DFT results

When a Ga atom (bonded to 4 O; 3.42 Å from the defect) at an O vacancy holding two H (charge +2; as one H on metal and a hydroxyl; the missing O was bonded to 3 Ga; nearest metals Ga at 1.8 Å, Ga at 1.8 Å, Ga at 2.6 Å, Ga at 3.1 Å and Ga at 3.5 Å) in amorphous Ga$_2$O$_3$ is calculated with LAK on r2SCAN geometries (remark: such values missed their lab check; a learned potential made the glass), the quadrupole coupling C_Q of ⁷¹Ga is -21.8 MHz.
When a Ga atom (bonded to 4 O; 3.42 Å from the defect) at interstitial H (charge -1; as H on metal; nearest metals In at 2.0 Å, In at 2.0 Å, In at 2.3 Å, Zn at 3.0 Å and Zn at 3.0 Å) in amorphous In-Ga-Zn oxide (In:Ga:Zn = 4:2:3) is calculated with HSE06 on r2SCAN geometries (remark: such values missed their lab check; a learned potential made the glass; usually not the lowest form at this charge; includes a lasting rearrangement of the glass), the quadrupole coupling C_Q of ⁷¹Ga is 21.7 MHz.
We ran HSE06 on r2SCAN geometries on a Ga atom (bonded to 5 O; to 6 O without the defect; 4.00 Å from the defect) at an O vacancy holding one H (charge -1; as H on metal; the missing O was bonded to 4 In; nearest metals In at 1.9 Å, In at 2.4 Å, In at 2.7 Å, In at 2.9 Å and In at 3.5 Å) in amorphous InGaZnO_x (In/Ga/Zn molar ratio 2/1/1) (remark: such values missed their lab check; a learned potential made the glass; it may ionize in a larger cell; metals trap two of the electrons, and in HSE06 such forms are almost never as stable as charge +1; the sign means little, as η is near 1) and found that its quadrupole coupling C_Q of ⁷¹Ga is -7.3 MHz.
When a Ga atom (bonded to 4 O at 1.80 to 1.94 Å) in low-density amorphous InGaZnO$_4$ (4.75 g/cm³) (quenched sample no. 3, free of defects) is calculated with r2SCAN (remark: such values missed their lab check; a learned potential made the glass), the quadrupole coupling C_Q of ⁷¹Ga is 26.4 MHz and the field-gradient asymmetry η is 0.22.
When a Ga atom (bonded to 4 O at 1.80 to 1.89 Å) (the lower in coupling of 2 such) in amorphous InGaZnO_x (In/Ga/Zn molar ratio 1/3/6) (quenched sample no. 2, free of defects) is calculated with HSE06 on r2SCAN geometries (remark: such values missed their lab check; a learned potential made the glass), the quadrupole coupling C_Q of ⁷¹Ga is -10.3 MHz.
When a Ga atom (bonded to 4 O; 3.61 Å from the defect) at an O vacancy (charge +2; the missing O was bonded to 1 In and 3 Zn; nearest metals Zn at 1.8 Å, Zn at 2.7 Å, In at 3.1 Å, Zn at 3.5 Å and Ga at 3.6 Å) in amorphous InGaZnO_x (In/Ga/Zn molar ratio 2/1/2) is calculated with HSE06 on r2SCAN geometries (remark: such values missed their lab check; a learned potential made the glass; includes a lasting rearrangement of the glass), the quadrupole coupling C_Q of ⁷¹Ga is -11.7 MHz.
We ran r2SCAN with semicore states on a Ga atom (bonded to 4 O at 1.80 to 1.88 Å) in amorphous InGaZnO_x (In/Ga/Zn molar ratio 1/2/1) (quenched sample no. 4, free of defects) (remark: such values missed their lab check; a learned potential made the glass) and found that its quadrupole coupling C_Q of ⁷¹Ga is -24.4 MHz.
When a Ga atom (bonded to 5 O; to 4 O without the defect; 3.84 Å from the defect) at interstitial H (charge -1; as H on metal; nearest metals Ga at 1.6 Å, Ga at 1.9 Å, Ga at 2.6 Å, Zn at 2.7 Å and Zn at 3.2 Å) in amorphous Ga-Zn oxide (Ga:Zn = 2:1) is calculated with LAK on r2SCAN geometries (remark: such values missed their lab check; a learned potential made the glass; usually not the lowest form at this charge), the quadrupole coupling C_Q of ⁷¹Ga is -10.5 MHz.
We ran HSE06 on r2SCAN geometries on a Ga atom (bonded to 4 O at 1.81 to 1.91 Å) (the lower in coupling of 2 such) in amorphous InGaZnO_x (In/Ga/Zn molar ratio 2/2/1) (quenched sample no. 8, free of defects) (remark: such values missed their lab check; a learned potential made the glass) and found that its quadrupole coupling C_Q of ⁷¹Ga is -23.9 MHz.
We ran HSE06 on r2SCAN geometries on a Ga atom (bonded to 4 O at 1.84 to 1.93 Å) in amorphous In-Ga-Zn oxide (In:Ga:Zn = 1:3:2) (defect-free, quenched sample 2) (remark: such values missed their lab check; a learned potential made the glass) and found that its quadrupole coupling C_Q of ⁷¹Ga is 16.4 MHz.
When a Ga atom (bonded to 5 O; 3.51 Å from the defect) at an O vacancy holding one H (charge -1; as H on metal; the missing O was bonded to 1 In and 2 Ga; nearest metals In at 1.5 Å, Ga at 1.7 Å, Ga at 2.7 Å, Ga at 3.5 Å and In at 3.7 Å) in amorphous oxide of In and Ga in the atomic ratio 1:1 is calculated with r2SCAN (remark: such values missed their lab check; a learned potential made the glass; metals trap two of the electrons, and in HSE06 such forms are almost never as stable as charge +1; the sign means little, as η is near 1), the quadrupole coupling C_Q of ⁷¹Ga is -13.1 MHz and the field-gradient asymmetry η is 0.97.
We ran HSE06 on r2SCAN geometries on a Ga atom (neighbours O at 1.82, 1.87 and 1.88 Å; H at 1.56 Å; nearest metal Zn at 2.91 Å; 1.56 Å from the defect) at interstitial H (charge -1; as H on metal; nearest metals Ga at 1.6 Å, Zn at 2.1 Å, In at 3.1 Å, Zn at 3.2 Å and In at 3.3 Å) in amorphous InGaZnO_x (In/Ga/Zn molar ratio 3/1/2) (remark: such values missed their lab check; a learned potential made the glass; usually not the lowest form at this charge; includes a lasting rearrangement of the glass) and found that its quadrupole coupling C_Q of ⁷¹Ga is -28.7 MHz and its field-gradient asymmetry η is 0.05.